Q: What does DFT (r2SCAN) give for a Zn atom (bonded to 4 O; 2.16 Å from the defect) at an O vacancy holding one H (charge -1; as H on metal; the missing O was bonded to 2 In and 1 Zn; nearest metals In at 1.6 Å, In at 1.8 Å, Zn at 2.2 Å, Zn at 2.6 Å and In at 3.4 Å) in amorphous InGaZnO4 with a low mass density of 5.24 g cm⁻³ (remark: such values missed their lab check; a learned potential made the glass; metals trap two of the electrons, and in HSE06 such forms are almost never as stable as charge +1; the sign means little, as η is near 1)?
A: The ⁶⁷Zn quadrupole coupling constant (C_Q) is -19.6 MHz and the quadrupolar asymmetry parameter η_Q is 0.97.